{"compound": "Cu4Zr7S16", "space_group": "R3m", "system": "N on S's site, site 3a at 0 0 0.43", "method": "hybrid DFT (HSE06)", "acceptor level (0/−) above E_v [eV]": 0.02, "acceptor level (0/−) below E_c [eV]": 1.07}